Calculated properties

Q: What does GGA-PBEsol give for the (100) surface of Zr2PdGe2 (P4/mbm) (6.6 Å film) (remark: doubtful: the average over energy may be far from the value at the Fermi level itself, and can even change the other way)?
A: The DOS within ~0.2 eV of EF is 0.601 states/eV per atom.

Task: estimate the PBEsol+SOC result for a (100) slab of Mn-Fe-Al compound MnFeAl (P4/nmm) (4.2 Å film).
Answer: DOS within ~0.2 eV of EF 0.948 states/eV per atom, largest local spin magnetic moment μ_spin 3.254 μB and maximum absolute site-resolved orbital moment m_orb 0.084 μB

Q: What does WC give for the Ag-Cu compound AgCu9 (Pmmm)?
A: The DOS within ~0.2 eV of EF is 0.281 states/eV per atom.

Q: What does HISS give for tantalum ruthenium silicide (TaRu5Si4) (P4/mmm) (remark: doubtful)?
A: The DOS within ~0.2 eV of EF is 0.293 states/eV per atom.

Q: What does r²SCAN+SOC give for a (11-20) slab of yttrium carbide (Y3C) (R-3m) (7.1 Å film)?
A: The DOS within ~0.2 eV of EF is 0.833 states/eV per atom.

Task: estimate the GGA-PBEsol result for a (110) slab of Mg-Sc-Ir compound MgSc2Ir (Fm-3m) (7.0 Å film).
Answer: DOS within ~0.2 eV of EF 1.007 states/eV per atom

Q: What does r²SCAN+rVV10 give for a (10-10) slab of magnesium yttrium nickel silicide (MgYNi2Si2) (P-3m1) (7.0 Å film)?
A: The DOS within ~0.2 eV of EF is 0.532 states/eV per atom.

Q: What does r²SCAN+SOC give for a (001) slab of Zr-Ti-Rh compound Zr2TiRh3 (Immm) (7.3 Å film)?
A: The DOS within ~0.2 eV of EF is 0.628 states/eV per atom.

Q: What does GGA-PBEsol give for a (110) slab of Mn-Fe-Ga compound Mn2FeGa (about 8 Å thick) (remark: doubtful)?
A: The DOS within ~0.2 eV of EF is 0.961 states/eV per atom, the spin polarization near EF is 29.61 % and the largest local spin magnetic moment μ_spin is 3.082 μB.

Q: What does GGA-PBEsol give for a (010) slab of Pd-Au-Ag compound Pd5Au4Ag2 (P-1) (4.8 Å film) (remark: doubtful)?
A: The DOS within ~0.2 eV of EF is 0.871 states/eV per atom.

Q: What does r²SCAN+D3(BJ) give for the (010) surface of Y2RhSi2 (C2/m) (8.3 Å film)?
A: The DOS within ~0.2 eV of EF is 0.657 states/eV per atom.

Q: What does GGA-PBEsol give for the La-Zr-Ga compound LaZr2Ga2 (I4/mmm)?
A: The DOS within ~0.2 eV of EF is 1.152 states/eV per atom.

Task: estimate the GGA-PBEsol result for a (10-10) slab of Ti-Pd-In compound TiPd2In (P63/mmc) (3.8 Å film).
Answer: DOS within ~0.2 eV of EF 1.382 states/eV per atom

Task: estimate the r²SCAN+D3(BJ) result for ScIBr (P21/m).
Answer: DOS within ~0.2 eV of EF 0.665 states/eV per atom

Q: What does GGA-PBEsol give for the (10-11) surface of PdAu2 (R-3m) (8.6 Å film) (remark: doubtful)?
A: The DOS within ~0.2 eV of EF is 0.494 states/eV per atom.

Task: estimate the HSE result for a (100) slab of Pd-Cu compound Pd7Cu5 (C2/m) (3.6 Å film) (remark: doubtful).
Answer: DOS within ~0.2 eV of EF 0.559 states/eV per atom

Q: What does vdW-DF3-opt2 give for Ba6O5F(010) (C2/m) (17.4 Å film)?
A: The DOS within ~0.2 eV of EF is 0.283 states/eV per atom.

Q: What does r²SCAN+SOC give for a (0001) slab of gold antimonide (Au2Sb) (P63/mmc) (4.3 Å film) (remark: doubtful)?
A: The DOS within ~0.2 eV of EF is 0.605 states/eV per atom.

Q: What does r²SCAN give for 1T-palladium diselenide (P-3m1)?
A: The DOS within ~0.2 eV of EF is 0.377 states/eV per atom and the average band velocity magnitude at EF is 4.976 10⁵ m/s.

Q: What does DFT-LDA give for a (11-20) slab of Co-Cu compound Co2Cu5 (R-3m) (6.2 Å film)?
A: The DOS within ~0.2 eV of EF is 0.654 states/eV per atom, the spin polarization near EF is -47.04 % and the largest local spin magnetic moment μ_spin is 1.794 μB.

Q: What does r²SCAN give for a (110) slab of lithium copper silicide (LiCu2Si) (Fm-3m) (6.0 Å film)?
A: The DOS within ~0.2 eV of EF is 0.401 states/eV per atom.

Q: What does GGA-PBEsol give for a (110) slab of Ba-Au-Cu compound Ba2AuCu (Fm-3m) (5.5 Å film) (remark: doubtful)?
A: The DOS within ~0.2 eV of EF is 0.908 states/eV per atom.

Task: estimate the HSE result for the (001) surface of FeZn2 (Cmcm) (8.4 Å film).
Answer: DOS within ~0.2 eV of EF 0.377 states/eV per atom, spin polarization near EF -30.43 % and largest local spin magnetic moment μ_spin 3.258 μB

Q: What does OFR2 give for lanthanum platinum silicide (La3Pt2Si4) (C2/m)?
A: The DOS within ~0.2 eV of EF is 0.542 states/eV per atom.

Q: What does GGA-PBEsol give for a (10-10) slab of Rh-Pt compound Rh2Pt7 (P-31m) (4.1 Å film)?
A: The DOS within ~0.2 eV of EF is 2.613 states/eV per atom.

Q: What does mBEEF give for the (100) surface of Ti2Se (C2/m) (13.7 Å film)?
A: The DOS within ~0.2 eV of EF is 0.938 states/eV per atom.

Q: What does WC give for a (100) slab of Ni-Cu compound Ni5Cu6 (C2/m) (12.2 Å film)?
A: The DOS within ~0.2 eV of EF is 1.320 states/eV per atom.

Q: What does r²SCAN+rVV10 give for the (100) surface of Y2Cu2Ga (C2/c) (9.1 Å film)?
A: The DOS within ~0.2 eV of EF is 0.802 states/eV per atom.

Task: estimate the optPBE-vdW result for a (001) slab of Ti-Ir-Zn compound Ti5Ir6Zn (Immm) (18.5 Å film).
Answer: DOS within ~0.2 eV of EF 0.811 states/eV per atom

Q: What does WC give for the (010) surface of Sn2SiGe2 (C2/m) (3.8 Å film) (remark: doubtful)?
A: The DOS within ~0.2 eV of EF is 0.581 states/eV per atom.

Q: What does SCAN+rVV10 give for a (11-20) film of CaCu2Al (about 10 Å thick, with Ga for the outermost Al)?
A: The DOS within ~0.2 eV of EF is 0.527 states/eV per atom.

Task: estimate the GGA-PBEsol result for the (100) surface of V3W2Mo3 (Immm) (7.7 Å film).
Answer: DOS within ~0.2 eV of EF 0.922 states/eV per atom